First-principles data

Q: What does r²SCAN give for orthorhombic FeCoRhIr (space group Pmmm, No. 47)?
A: The V$_{zz}$ at the Fe nucleus is 2.10 ×10²¹ V/m², the quadrupole asymmetry parameter for iron is 0.66, the V$_{zz}$ at the Co nucleus is 8.47 ×10²¹ V/m², the quadrupole asymmetry parameter for cobalt is 0.99, the magnitude of the Co quadrupole coupling constant is 86.1 MHz and the highest pure quadrupole resonance frequency of cobalt is 16.5 MHz.

Q: What does r²SCAN give for trigonal RbMnTc$_{2}$O$_{8}$ (space group P-3, No. 147)?
A: The V$_{zz}$ at the Rb nucleus is -2.80 ×10²¹ V/m², the quadrupole asymmetry parameter for rubidium is 0.00, the magnitude of the Rb quadrupole coupling constant is 9.02 MHz, the highest pure quadrupole resonance frequency of rubidium is 4.51 MHz, the V$_{zz}$ at the Mn nucleus is -0.32 ×10²¹ V/m² and the quadrupole asymmetry parameter for manganese is 0.00.

Task: estimate the r²SCAN result for hexagonal Au$_{10}$In$_{3}$ (space group P6$_{3}$/m, No. 176).
Answer: V$_{zz}$ at the In nucleus -1.18 ×10²¹ V/m², quadrupole asymmetry parameter for indium 0.33, magnitude of the In quadrupole coupling constant 21.9 MHz and highest pure quadrupole resonance frequency of indium 3.63 MHz

Task: estimate the r²SCAN result for orthorhombic Ti$_{11}$Rh$_{4}$Pd$_{9}$ (space group Cmmm, No. 65).
Answer: V$_{zz}$ at the Rh nucleus 4.02 ×10²¹ V/m² and quadrupole asymmetry parameter for rhodium 0.32

Task: estimate the r2SCAN+U+rVV10 result for trigonal TaVBr$_{6}$ (space group P-31m, No. 162).
Answer: V$_{zz}$ at the Ta nucleus -30.0 ×10²¹ V/m², quadrupole asymmetry parameter for tantalum 0.01, magnitude of the Ta quadrupole coupling constant 2296 MHz, highest pure quadrupole resonance frequency of tantalum 492 MHz, V$_{zz}$ at the V nucleus -0.67 ×10²¹ V/m² and quadrupole asymmetry parameter for vanadium 0.01

Q: What does r2SCAN+U give for monoclinic SrFe$_{4}$Am$_{3}$O$_{12}$ (space group Pm, No. 6)?
A: The V$_{zz}$ at the Sr nucleus is 6.74 ×10²¹ V/m², the quadrupole asymmetry parameter for strontium is 0.28, the magnitude of the Sr quadrupole coupling constant is 49.7 MHz and the highest pure quadrupole resonance frequency of strontium is 8.23 MHz.

Q: What does r²SCAN give for NiPd6Sb (space group C2/m)?
A: The V$_{zz}$ at the Ni nucleus is -7.75 ×10²¹ V/m², the quadrupole asymmetry parameter for nickel is 0.07, the magnitude of the Ni quadrupole coupling constant is 30.4 MHz, the highest pure quadrupole resonance frequency of nickel is 15.2 MHz, the V$_{zz}$ at the Sb nucleus is -7.43 ×10²¹ V/m² and the quadrupole asymmetry parameter for antimony is 0.05.

Task: estimate the r2SCAN+rVV10 result for monoclinic Cs$_{2}$GeOS$_{2}$ (space group C2/m, No. 12).
Answer: V$_{zz}$ at the Ge nucleus 9.89 ×10²¹ V/m², quadrupole asymmetry parameter for germanium 0.44, magnitude of the Ge quadrupole coupling constant 46.9 MHz, highest pure quadrupole resonance frequency of germanium 7.69 MHz, V$_{zz}$ at the O nucleus -9.37 ×10²¹ V/m² and quadrupole asymmetry parameter for oxygen 0.87